Calculated properties

[LAK] trigonal TiMoReSe6 (P3m1): computed bandgap = 0.00 eV
[PBEsol+DMFT] trigonal Lu3IrCo2 (P-3m1): computed bandgap = 0.00 eV
[HSE06+D3(BJ)] monoclinic In3GaTeSe3 (Pm), Pm configuration, 39% heteroatomic pairs: computed bandgap = 0.70 eV
[HSE] monoclinic Ba3In2As2P2 (Cm), under biaxial strain of -0.75% in the (001) plane: computed bandgap = 0.75 eV
[SCAN+rVV10] tetragonal LiZn2GaS4 (I-42m), under biaxial strain of -1.6% in the (100) plane: computed bandgap = 3.02 eV
[HSE] triclinic InSbTe4 (P-1): computed bandgap = 0.00 eV
[GGA-PBEsol] tetragonal CoSn2 (I4/mcm), +3% [100] uniaxial strain, lateral dimensions fixed: computed bandgap = 0.00 eV
[HSE] monoclinic Lu4PAsSb2 (P2/m): computed bandgap = 0.00 eV
[HSE] monoclinic CdHg2S2Se (C2): computed bandgap = 1.66 eV
[HSE] Co4P4Se3S (R3): computed bandgap = 1.74 eV
[HSE] tetragonal Mn3FeCo4 (P4/mmm): computed bandgap = 0.00 eV
[HSE] Mn3Co (P63/mmc), at 2 GPa: computed bandgap = 0.00 eV
[PBEsol+D3(BJ)] monoclinic Ag2ZnSiSe2Te2 (C2): computed bandgap = 0.22 eV
[HSE06@PBE] trigonal Li14P2N6O3 (P-3), under biaxial strain of +2.4% in the (0001) plane: computed bandgap = 4.91 eV
[TASK] C18H8N4O2 (P21/c): computed bandgap = 1.60 eV
[HSE] Pb2CoTeO6 (R-3), +3.6% uniaxial strain along [0001], other dimensions held: computed bandgap = 3.40 eV
[AM05] hexagonal HfB2, +3% [0001] uniaxial strain, lateral dimensions fixed: computed bandgap = 0.00 eV [experiment: unstrained HfB2 (P6/mmm): band gap = 0 eV (a metal, no gap)]
[GGA-PBEsol] cubic BaTiO3 (Pm-3m), under biaxial strain of -1.6% in the (001) plane: computed bandgap = 1.76 eV [experiment: unstrained BaTiO3 (Pm-3m): band gap = 3.41 eV (thermal gap from high-temperature equilibrium conductivity (above 600 C), conductivity minimum vs PO2)]
[MS0] tetragonal ordered Cd0.2Mg0.8O (I4/mmm): computed bandgap = 1.83 eV
[MN12-SX] rhombohedral CB4Cl6O (R3m), under an applied pressure of 1 GPa: computed bandgap = 5.43 eV
[HSE] monoclinic CaPdSn (P2_1/c): computed bandgap = 0.00 eV
[HISS] cubic Sn3Ga (Pm-3m): computed bandgap = 0.00 eV
[vdW-DF2] Ge2Sn2STe3 (P4/mmm): computed bandgap = 0.00 eV
[HSE] orthorhombic Hf2B3C (Imm2), -3% [010] uniaxial strain: computed bandgap = 0.00 eV